{"formula": "HgGeF6", "sg": "R-3", "xc": "PBEsol+D3", "formation energy from the elements [eV per atom]": -2.17}
{"formula": "AuPSeS", "sg": "P1, triclinic", "xc": "MS-B86bl", "remark": "doubtful: it includes the strain energy of another functional's geometry", "formation energy from the elements [eV per atom]": 0.00}